crystal; case; functional; remark; result
amorphous indium gallium zinc oxide with an atomic ratio of In:Ga:Zn = 2:3:1; "O atom (bonded to 2 In and 1 Ga; 2.46 Å from the defect) at interstitial H (charge +1; as a hydroxyl; nearest metals Ga at 2.4 Å, Ga at 2.5 Å, Ga at 3.2 Å, Ga at 3.2 Å and In at 3.5 Å)"; r2SCAN meta-GGA; "such values missed their lab check; a learned potential made the glass; includes a lasting rearrangement of the glass"; "C_Q(¹⁷O) 4.32 MHz; EFG asymmetry parameter η 0.40"
amorphous indium gallium zinc oxide with an atomic ratio of In:Ga:Zn = 1:4:1; "O atom (bonded to 2 Ga and 1 Zn; 3.23 Å from the defect) at an O vacancy (charge +2; the missing O was bonded to 2 Ga and 1 Zn; nearest metals Ga at 2.3 Å, Zn at 2.4 Å, Ga at 2.6 Å, Ga at 3.5 Å and Ga at 3.6 Å)"; HSE06 on r²SCAN geometries; "such values missed their lab check; a learned potential made the glass"; C_Q(¹⁷O) 5.99 MHz
amorphous indium gallium zinc oxide with an atomic ratio of In:Ga:Zn = 3:2:1; "O atom (bonded to 1 In, 1 Ga and 2 Zn; to 1 Ga and 2 Zn without the defect; 2.80 Å from the defect) at an O vacancy with two H 2.1 and 4.1 Å away (charge +2; as one H on metal and a hydroxyl; the missing O was bonded to 1 In and 2 Ga; the metals nearest to the vacant site are Ga at 2.4 Å, In at 2.5 Å, Ga at 2.6 Å, In at 3.2 Å and In at 3.3 Å)"; LAK on r²SCAN geometries; "such values missed their lab check; a learned potential made the glass"; C_Q(¹⁷O) -1.40 MHz
amorphous In-Ga-Zn oxide (In:Ga:Zn = 1:3:6); O atom (bonded to 3 Ga at 1.85 to 1.93 Å), defect-free, quenched sample 7; r2SCAN meta-GGA; "such values missed their lab check; a learned potential made the glass"; "C_Q(¹⁷O) 5.48 MHz; EFG asymmetry parameter η 0.37"
amorphous In-Ga oxide (In:Ga = 1:2); "O atom (bonded to 3 Ga; 2.86 Å from the defect) at an O vacancy (charge +2; the missing O was bonded to 3 Ga; nearest metals Ga at 1.9 Å, Ga at 2.1 Å, Ga at 2.4 Å, Ga at 3.1 Å and In at 3.3 Å)"; LAK on r²SCAN geometries; "such values missed their lab check; a learned potential made the glass"; C_Q(¹⁷O) 5.57 MHz
non-crystalline Ga-Zn oxide of metal composition Ga:Zn = 1:5; O atom (bonded to 1 Ga and 2 Zn at 1.79 to 1.93 Å), defect-free, quenched sample 5; HSE06 on r²SCAN geometries; "such values missed their lab check; a learned potential made the glass; the sign means little, as η is near 1"; C_Q(¹⁷O) 3.96 MHz
reduced-density amorphous InGaZnO4 (ρ = 5.53 g cm⁻³); "O atom (bonded to 3 In and 1 Ga; to 4 In without the defect; 3.84 Å from the defect) at an O vacancy with one H 2.5 Å away (charge -1; as H on metal; the missing O was bonded to 4 In; the metals nearest to the vacant site are In at 1.9 Å, In at 2.0 Å, In at 2.5 Å, In at 2.7 Å and Ga at 3.6 Å)"; LAK on r²SCAN geometries; "such values missed their lab check; a learned potential made the glass; metals trap two of the electrons, and in HSE06 such forms are almost never as stable as charge +1; includes a lasting rearrangement of the glass"; C_Q(¹⁷O) 2.15 MHz
amorphous In2O3; O atom (bonded to 3 In at 2.00 to 2.12 Å), defect-free, quenched sample 5; HSE06 on r²SCAN geometries; "such values missed their lab check; a learned potential made the glass"; C_Q(¹⁷O) 6.09 MHz
non-crystalline In-Zn oxide of metal composition In:Zn = 1:3; "O atom (bonded to 1 In and 3 Zn; 2.63 Å from the defect) at two interstitial H from a split H2 (charge 0; as one H on metal and a hydroxyl; the metals nearest to either H are Zn at 1.6 Å, Zn at 2.3 Å, Zn at 2.4 Å, Zn at 2.4 Å and Zn at 2.6 Å)"; r2SCAN meta-GGA; "such values missed their lab check; a learned potential made the glass; the sign means little, as η is near 1"; "C_Q(¹⁷O) -1.87 MHz; EFG asymmetry parameter η 0.98"
amorphous indium gallium zinc oxide with an atomic ratio of In:Ga:Zn = 3:1:1; "O atom (bonded to 3 In and 1 Zn; 3.40 Å from the defect) at an O vacancy (charge +2; the missing O was bonded to 2 In and 1 Ga; nearest metals Ga at 2.1 Å, In at 2.2 Å, In at 2.3 Å, In at 3.2 Å and Zn at 3.3 Å)"; LAK on r²SCAN geometries; "such values missed their lab check; a learned potential made the glass; includes a lasting rearrangement of the glass"; C_Q(¹⁷O) -3.05 MHz
amorphous In-Ga-Zn oxide (In:Ga:Zn = 3:1:2); "O atom (bonded to 1 In, 1 Ga and 1 Zn; 2.86 Å from the defect) at an O vacancy holding two H (charge 0; as two H on metals; the missing O was bonded to 1 In and 2 Zn; nearest metals Zn at 2.0 Å, In at 2.0 Å, Zn at 2.3 Å, In at 3.2 Å and Ga at 3.5 Å)"; HSE06 on r²SCAN geometries; "such values missed their lab check; a learned potential made the glass"; C_Q(¹⁷O) 3.76 MHz
non-crystalline Ga-Zn oxide of metal composition Ga:Zn = 1:1; "O atom (bonded to 2 Ga and 1 Zn; 3.59 Å from the defect) at an O vacancy holding one H (charge +1; as H on metal; the missing O was bonded to 1 Ga and 2 Zn; nearest metals Zn at 1.6 Å, Zn at 1.9 Å, Ga at 2.8 Å, Ga at 3.2 Å and Ga at 3.4 Å)"; HSE06 on r²SCAN geometries; "such values missed their lab check; a learned potential made the glass; includes a lasting rearrangement of the glass"; C_Q(¹⁷O) 5.84 MHz